Computed values

According to LAK, a stack of orthorhombic Hf0.5Zr0.5O2 between TiN(111) electrodes with 5.6 more O per nm² (interface no. 1) (remark: one small model of the interface; the same calculation in HSE06 failed its lab check on electron barriers) has a hole barrier from the Fermi level to the oxide's VBM of 4.46 eV.
At the DFT-HSE06 level, a stack of monoclinic HfO2(010) between TiN(001) electrodes with 3.7 more O per nm² (interface 1) (remark: one small model of the interface; this method failed its lab check on electron barriers) shows a hole barrier from the Fermi level to the oxide's VBM of 3.72 eV.
At the LAK level, a stack of orthorhombic Hf0.5Zr0.5O2 between W(001) electrodes with 6.0 more O per nm² (interface no. 2) (remark: one small model of the interface; the same calculation in HSE06 failed its lab check on electron barriers) shows a hole barrier from the Fermi level to the oxide's VBM of 2.84 eV.
At the DFT-r2SCAN level, a stack of amorphous Ta2O5 between TiN(001) electrodes (interface 2) (remark: one small model of the interface; the same calculation in HSE06 failed its lab check on electron barriers) shows a hole barrier from the Fermi level to the oxide's VBM of 3.10 eV.
At the DFT-PBEsol level, amorphous HfO₂ between (0001)-oriented ruthenium electrodes (interface no. 2) (remark: one small model of the interface; the same calculation in HSE06 failed its lab check on electron barriers) shows a hole barrier from the Fermi level to the oxide's VBM of 2.00 eV.
According to DFT-PBEsol, a stack of monoclinic HfO2(010) between Mo(110) electrodes with 5.6 more O per nm² (interface 2) (remark: one small model of the interface; the same calculation in HSE06 failed its lab check on electron barriers) has a hole barrier from the Fermi level to the oxide's VBM of 3.03 eV.
At the DFT-r2SCAN level, a stack of monoclinic HfO2(001) between TaN(001) electrodes (interface 2) (remark: one small model of the interface; the same calculation in HSE06 failed its lab check on electron barriers) shows a hole barrier from the Fermi level to the oxide's VBM of 4.14 eV.
At the DFT-r2SCAN level, a stack of amorphous HfO₂ between W(110) electrodes with 6.2 extra O atoms/nm² (interface no. 2) (remark: one small model of the interface; the same calculation in HSE06 failed its lab check on electron barriers) shows a hole barrier from the Fermi level to the oxide's VBM of 3.45 eV.
At the DFT-r2SCAN level, a stack of monoclinic ZrO2(010) between TiN(001) electrodes with 5.5 more O per nm² (interface 1) (remark: one small model of the interface; the same calculation in HSE06 failed its lab check on electron barriers) shows a hole barrier from the Fermi level to the oxide's VBM of 2.76 eV.
According to DFT-HSE06, a stack of amorphous SiO₂ between W(110) electrodes with 1.8 extra O atoms/nm² (interface no. 1) (remark: one small model of the interface; this method failed its lab check on electron barriers) has a hole barrier from the Fermi level to the oxide's VBM of 4.65 eV.